First-principles data

PBEsol on HSE06 geometries gives the nitrogen-germanium pair (N(O)–Ge(Si)) in α-quartz silica (space group P3₂21, #154) (charge +1, spin 1, about C1 symmetry, nucleus: O with 1 Si at 1.63 Å and 1 Ge at 1.70 Å, 2.89 Å from the atom with the most spin) an isotropic ¹⁷O hyperfine coupling a of 0.82 MHz, an axial ¹⁷O hyperfine coupling b (A∥ = a + 2b) of -2.58 MHz, a quadrupole coupling eQVzz/h of ¹⁷O of -6.83 MHz and a net spin on the atom (in its Voronoi cell) of 0.035 electrons.
PBEsol on HSE06 geometries predicts that an aluminum-on-hafnium substitution in monoclinic hafnia (charge +1, spin 1, about C1 symmetry, nucleus: O with 3 Hf at 2.14 to 2.20 Å, 2.6 Å from the atom with the most spin) (remark: a lower, rearranged state exists) has an isotropic ¹⁷O hyperfine coupling a of -12.5 MHz, an axial ¹⁷O hyperfine coupling b (A∥ = a + 2b) of -41.3 MHz, a quadrupole coupling eQVzz/h of ¹⁷O of -7.57 MHz and a net spin on the atom (in its Voronoi cell) of 0.536 electrons.